## FeRh2Se4 (P-1)
HSE results
remark: doubtful: the cell isn't fully relaxed
computed band gap: 0.80 eV